Computed values

| compound | space group | case | theory | Λ_median of heat-carrying phonons [nm] | median group velocity of heat-carrying phonons [km s⁻¹] | median relaxation time of heat-carrying phonons [ps] |
|---|---|---|---|---|---|---|
| La2H4S | R-3m | at 600 K | r²SCAN | 17 | 2.8 | 6.0 |
| NaNbO2 | P63/mmc, no. 194 | T = 300 K | r²SCAN | 40 | 4.1 | 10 |